First-principles data

With rev-vdW-DF2, we obtain for *WO<sub>2</sub>Cl<sub>2</sub> + *Si → *WO<sub>2</sub>Cl + *SiCl on W(110) (remark: this method missed its lab check; a pose with a barely broken bond is lower) an activation barrier from the separately adsorbed reactants of 0.58 eV.
Calculations on adsorbed CH<sub>3</sub>N(C)CHCN(C)CH<sub>3</sub> on Co(0001) with optB88-vdW//rev-vdW-DF2 (remark: the same calculation in rev-vdW-DF2 missed its lab check) yield a formation energy (against CH4(g), NH3(g) and H2(g)) of 7.26 eV.